First-principles data

Crystal & Space group & System & Theory & Remark & Result \\
\hline
Zr$_3$Hf$_2$TiGe$_2$P & Amm2, no. 38 & - & DFT (r2SCAN) & - & volume 19 Å³/atom \\
fluorite-type PtSn$_2$ & Fm$\bar{3}$m, no. 225 & W incorporated on the Sn sublattice (W$_{\mathrm{Sn}}$), substitution level 1/16 & DFT (PBEsol) & doubtful & substitution energy 2.4 eV \\
AgCuZnGeTe$_4$ & I$\bar{4}$, no. 82 & - & TASK & - & density of states within about 0.4 eV of the Fermi level 0.082 states/eV per atom \\
InGa$_3$P$_3$Sb & P3m1, no. 156 & (11$\bar{2}$0) facet, 8.1 Å thin film & HISS+SOC & - & electron affinity 3.6 eV \\
Janus SnSSe & P3m1 & sheet, 3 layers & rev-vdW-DF2 & - & electron effective mass 0.37 m_e \\
SrAu$_3$Ga & P4/nmm, no. 129 & - & v2-sregTM & - & density of states within about 0.4 eV of the Fermi level 0.337 states/eV per atom \\
Nb$_2$V$_3$Fe & R$\bar{3}$m, no. 166 & Os incorporated on the Fe sublattice (Os$_{\mathrm{Fe}}$), substitution level 1/4 & hybrid DFT (HSE06) & doubtful: it includes the strain energy of another functional's geometry & substitution energy -2.5 eV \\
Sc2Ru3Ni & R-3m & Zr substituting for Sc, 1 in 8 & DFT (r2SCAN) & - & lattice constant a 5.093 Å; lattice constant c 12.42 Å; mean distance from the doped site to its 16 nearest neighbours 3.019 Å; change in volume per atom 0.195 % \\
Hg3ZnSeTe3 & Pmm2 & - & revTPSS & - & computed gap between filled and empty levels 0.000 eV \\
ZrPd4Al3 & R-3m & - & DFT (PBEsol) & without LO-TO splitting & highest zone-center phonon 344 cm-1 \\
MgS & P6$_3$mc, no. 186 & (10$\bar{1}$0) facet, 3.5 Å thin film & r2SCAN+D3(BJ) & - & ionization potential 4.9 eV \\
Ba$_2$Pt$_6$SnGe & C2/m, no. 12 & neutral native Ge interstitial (Ge$_{\mathrm{i}}$), simulation box of 30 atoms & mBEEF & - & density of states within about 0.4 eV of the Fermi level 0.387 states/eV per atom \\